{"compound": "Au8AgIn2(001) surface", "space_group": "Immm", "system": "17.7-Å-thick slab", "method": "PET-MAD-S 1.6 (machine-learned potential)", "surface energy [J/m²]": 0.90}
{"compound": "MoO2Cl2", "system": "N_O (site 2 of 2) in a sheet, 1/8 substitution", "method": "r2SCAN+rVV10", "electron affinity [eV]": 7.49}